| compound | case | theory | remark | quadrupole coupling C_Q of ¹⁷O [MHz] | field-gradient asymmetry η |
|---|---|---|---|---|---|
| a-InGaZnO4 | O atom (bonded to 2 Ga and 1 Zn; 2.68 Å from the defect) at interstitial H (charge -1; as a hydroxyl; nearest metals Ga at 2.3 Å, Ga at 2.4 Å, Ga at 2.7 Å, Zn at 2.7 Å and Zn at 2.7 Å) | r²SCAN | such values missed their lab check; a learned potential made the glass; the structure isn't a minimum in HSE06; it may ionize in a larger cell; metals trap two of the electrons, and in HSE06 such forms are almost never as stable as charge +1; includes a lasting rearrangement of the glass | 4.62 | 0.45 |